Computed values

crystal; space group; case; method; remark; result
rs-ZnO doped with 4.17 cat.% Li and compensated by V_O on 2.08% of the O sites; -; zero external stress, random alloy modelled by one Zn46Li2O47 SQS; PBEsol; the same calculation in r2SCAN+rVV10 missed its lab check; ΔE relative to wurtzite 188.2 meV per formula unit
C-type yttrium oxide; -; Al-N pair (Al_Y–N_O), charge -1, on the Y site with 6 O at 2.25 to 2.33 Å, atom: Y with 5 O at 2.16 to 2.44 Å and 1 N at 2.38 Å, 2.4 Å from the defect; PBEsol ΔSCF on r2SCAN geometries; such values missed their lab check, which had only other elements; "Y 3d core-level shift relative to the same site in the perfect crystal -0.71 eV; ΔE_B(Y 3d) relative to the perfect-crystal Y site average -0.73 eV"
Si3H8 on NiSi(111) with mixed Ni/Si termination and an iPr-dad precoverage of 0.6 per nm²; -; 1.54 nm² cell, iPr-dad: 1,4-diisopropyl-1,4-diazabutadiene; RPBE//rev-vdW-DF2; "the same calculation in rev-vdW-DF2 missed its lab check on clean surfaces; an adsorbed state may be short-lived"; adsorbate binding energy (negative = attractive) 0.33 eV
3C-gallium phosphide; -; Sn atom occupying a P lattice site (Sn_P), charge -1, atom: Ga with 3 P at 2.36 Å and 1 Sn at 2.50 Å, 2.5 Å from the defect; PBEsol ΔSCF on r2SCAN geometries; "such values missed their lab check, which had only other elements; one k-point can split like atoms by about 0.3 eV"; Ga 2p core-level binding energy shift from the defect-free crystal -0.74 eV
amorphous In-Ga-Zn oxide (In:Ga:Zn = 1:1:4); -; "O atom (bonded to 2 In and 2 Zn; 3.16 Å from the defect) at an O vacancy with one H 3.6 Å away (charge -1; as H on metal; the missing O was bonded to 2 In and 2 Zn; the metals nearest to the vacant site are In at 1.8 Å, In at 2.1 Å, Zn at 2.3 Å, Zn at 2.4 Å and In at 3.5 Å)"; LAK on r2SCAN geometries; "such values missed their lab check; a learned potential made the glass; it may ionize in a larger cell; metals trap two of the electrons, and in HSE06 such forms are almost never as stable as charge +1"; ¹⁷O quadrupole coupling constant (C_Q) 2.51 MHz
bare Rh(111) surface; -; ordered monolayer of the carboxylic acid C5H10O2 (R-COOH → RCOO* + ½ H2, R = butyl), coverage 4.6 molecules nm⁻², 2 per surface cell; r2SCAN+rVV10 on rev-vdW-DF2 geometries; "this kind of calculation missed its lab check; such changes were mostly too negative"; work-function modification Δϕ due to the coating -1.59 eV
4H-silicon carbide; -; Sc atom occupying a Si lattice site adjacent to a vanadium atom occupying a Si lattice site, 4H polytype, charge +1, spin 1/2, on the quasi-cubic site of Si and the quasi-cubic site of Si, about C1 symmetry, nucleus: V with 4 C at 1.83 to 1.93 Å, part of the defect, 5.13 Å from the atom with the most spin; DD-PBE0 on HSE06 geometries; transition-metal guests' couplings missed their lab check; "A_iso(⁵¹V) 2.22 MHz; vanadium-51 axial hyperfine parameter b (with A∥ = a + 2b) -0.29 MHz"
bare, unpassivated (001) surface of the monoclinic polymorph of HfO2; -; "Cl atom (in ClF; bonded to F, and to O of the surface) of reacted ClF3 (split into ClF (on O) and 2 × F (on Hf)), areal coverage of 0.95 per square nanometer"; r2SCAN ΔSCF on r2SCAN+rVV10 geometries; "its lab check passed, but had no case like this; the surface is metastable, as it has a lower form; other products may be lower; less sure, as electrons probably drifted into a level that the hole pulls down"; binding energy E_b of the chlorine 2p3/2 level with respect to the vacuum level of the surface without adsorbates (calibrated to one measured line) 209.35 eV
PtAl2; Fm-3m; Ca migration by the vacancy mechanism, on Al's site, paired with a vacancy of Al; RPBE on r2SCAN geometries; "not checked against measurements; activation energies built on it missed their lab check"; "migration energy for three-dimensional diffusion 1.04 eV; highest transition-state energy among the impurity hops, referenced to the ground-state impurity–vacancy complex 1.04 eV"
α-cristobalite SiO2(101) with 4.9 single silanols per nm²; -; "band of the symmetric Si-C stretch of CH3 bonded to Si (mixed with the symmetric Si-O stretch of O bonded to two Si; one mode per cell) at the reacting site before the step O-SiMe3* + AlMe2(OiPr) → O-AlMe(OiPr)* + SiMe4 (earlier: SiMe3(NMe2) binds at O-H and loses NMe2 as HNMe2), 1.6 nm² cell"; PBEsol; "such values missed their lab check in r2SCAN+rVV10; less sure, as it couples to atoms that were held"; ν̃_harm 586 cm⁻¹
β-Si3N4(0001) with 6.0 NH2/nm² and 6.0 NH/nm²; -; "band of the rock of NH2 bonded to Si (the higher in wavenumber of 2 such; 2 modes per cell) at the reacting site after the step N-H* + MoCl5 → N-MoCl4* + HCl, cell area 1.5 nm²"; rev-vdW-DF2; "such values missed their lab check in r2SCAN+rVV10; other bonds also changed, which the equation doesn't show; the product may have lower forms"; intensity-weighted centroid of the harmonic frequencies 888 cm⁻¹
amorphous oxide of Ga and Zn in the atomic ratio 2:1; -; "O atom (bonded to 2 Ga and 1 Zn; 3.64 Å from the defect) at an O vacancy holding two H (charge +2; as one H on metal and a hydroxyl; the missing O was bonded to 2 Ga and 1 Zn; nearest metals Ga at 1.7 Å, Zn at 2.0 Å, Ga at 2.5 Å, Zn at 2.9 Å and Ga at 3.1 Å)"; r2SCAN; "not checked against measurements; a learned potential made the glass; includes a lasting rearrangement of the glass; without the cell's charged background, about 0.2 eV higher per unit of positive charge; with the core hole its sign may differ"; "initial-state contribution to the O 1s binding energy shift from the average over O atoms in the defect-free film 0.24 eV; O 1s BE shift (initial state only, same atom, defective minus pristine) 0.13 eV"
short-circuited Ni(001)/PbZr0.5Ti0.5O3(001)/Ni(001) capacitor with a tetragonal P4mm film; -; 17 cation planes, PbO-ended, ordered alloy, face-centred cubic Ni adopting the film's in-plane lattice, monodomain; PBEsol with a finer k-mesh on r2SCAN+rVV10 geometries; "the same calculation in r2SCAN+rVV10 missed its lab check; an interface reacted; includes any change in the interface's bonding"; electron barrier change ΔΦ_n upon polarization switching (away from the electrode minus toward it) 0.16 eV
a-Si:H with 10 at.% H (H12Si108 model); -; reaction Si-H + CH3OH → Si-OCH3 + H2 of one molecule with one Si-H bond, at a single 1.5 Å bond chosen to give a low transition state, with the attacked Si bonded to H at 1.50, Si at 2.32, Si at 2.36 and Si at 2.37 Å and the departing H bonded to 1 Si; r2SCAN+rVV10; "barely checked against measurements; a learned potential made the glass; other bonds change too; probably about 0.2 eV too low, to judge by coupled cluster on molecules; includes the molecule's move from another atom, where it may react more easily"; barrier height from the molecule's lowest-energy configuration adjacent to the bond 1.55 eV
HfF3-OSi(OH)3 (cluster model of hafnium silicate) undergoing acid hydrolysis of its Hf-O bond by H3O⁺ in water; -; 3 additional explicit water molecules, 1 M etchant, hydrolysis; PBE0-D3(BJ)/SMD//B3LYP-D4; "this method missed its lab check; includes the metal's uptake of water; the metal may hold too few waters; forms with a further bridge, which can be much lower, were left out"; free energy change from the separate reactants to the Hf-O bond-breaking transition state at 25 °C -13.3 kJ/mol
adsorbed atomic W on the Si-terminated surface of (101)-oriented C11b WSi2; -; unreconstructed surface, lowest-energy termination; r2SCAN; "this method missed its lab check on pure metals' adatoms; uses lower magnetic states in which it wasn't relaxed; this ideal face wouldn't be stable in equilibrium; may not be converged with the cell's size"; diffusion activation energy parallel to [010], including the defect formation energy, for the stoichiometric crystal at 300 °C 3.29 eV